First-principles data

| crystal | space group | system | theory | remark | result |
|---|---|---|---|---|---|
| KScS2O8 | P-3m1 | - | DFT-r2SCAN | has imaginary modes | largest imaginary phonon frequency -79 cm⁻¹; upper limit of the phonon spectrum 1308 cm⁻¹; frequency of the uppermost LO branch as q → 0 1308 cm⁻¹ |
| V2HfBaO8 | P-3m1 | mobile holes (h⁺) | r2SCAN + spin-orbit coupling | - | Seebeck coefficient at 900 K and a carrier concentration of 1e+18 cm⁻³ 806 uV/K; Seebeck coefficient at 900 K and a carrier concentration of 1e+19 cm⁻³ 608 uV/K; Seebeck coefficient at 900 K and a carrier concentration of 1e+20 cm⁻³ 410 uV/K; Seebeck coefficient at 900 K and a carrier concentration of 1e+21 cm⁻³ 224 uV/K |